Calculated properties

According to PET-OMAD-S (machine-learned potential), LaAg5Te4 in C2/m (remark: without LO-TO splitting) has a top optical phonon of 152 cm-1. According to PET-OMat-S (machine-learned potential), Fe4Pt3Mn in C2/m (remark: without LO-TO splitting) has a top optical phonon of 256 cm-1. At the PET-OMAD-S (machine-learned potential) level, Bi2YS4Cl in C2/m (remark: without LO-TO splitting) shows a top optical phonon of 302 cm-1. According to vdW-DF, CoAuSn2 in P-3m1 (remark: without LO-TO splitting) has a top optical phonon of 179 cm-1.